First-principles data

RuCu (space group #99) / vdW-DF / formation energy: 0.2 eV per atom
SnGeO3 (space group #160) / HSE (remark: doubtful: it includes the strain energy of another functional's geometry) / formation energy: -1.3 eV per atom
Ba3PdO4 (space group #139) / r2SCAN+rVV10 / formation energy: -2.3 eV per atom
Ba3Mg4O7 (space group Immm) / MACE-MPA-0 (machine-learned potential) (remark: doubtful: it relaxed to a cell whose proportions differ from the given one's by over 8%) / formation energy: -2.3 eV per atom
AuGaSe2 (space group P-4m2) / r²SCAN / formation energy: -0.4 eV per atom
HfPdGe (space group #62) / GGA-PBEsol / formation energy: -0.9 eV per atom
Ca3Se2Te (space group #164) / GGA-PBEsol / formation energy: -1.9 eV per atom
Zr2NbN (space group #194) / r²SCAN / formation energy: -0.9 eV per atom
SrZnF5 (space group #15) / PET-MAD-S 1.6 (machine-learned potential) / formation energy: -2.9 eV per atom
Zr7In (space group #225) / WC (remark: doubtful: it includes the strain energy of another functional's geometry) / formation energy: -0.1 eV per atom
Rb2SeCl4IBr (space group I4mm) / BLYP / formation energy: -1.0 eV per atom
CrMoCo8 (space group #83) / r2SCAN+rVV10 (remark: doubtful) / formation energy: 0.1 eV per atom